formula  system  theory  remark  in-plane film stress, averaged over the two in-plane directions (tensile > 0) [GPa]
P21/c-ZrO2  pinned to the (101) surface mesh of the polar phase at -3% biaxial strain, own lowest-energy film orientation  r2SCAN+rVV10  the monoclinic phase is strongly distorted  -3.6